Computed values

Within DFT (PBEsol), the band of the umbrella of CH3 bonded to O (one mode per cell) at the reacting site after the step O-HfCl3* + MeOH → O-HfCl2(OMe)* + HCl (earlier: HfCl4 binds at O-H and loses Cl as HCl) on hydroxylated α-cristobalite SiO2(101) (single silanols, 4.9 OH/nm²) (1.6 nm² per periodic cell) (remark: not checked against measurements; the product may have lower forms; rough, from few k-points) is found to have an in-plane infrared intensity Ix + Iy per cell of 0.9 km/mol.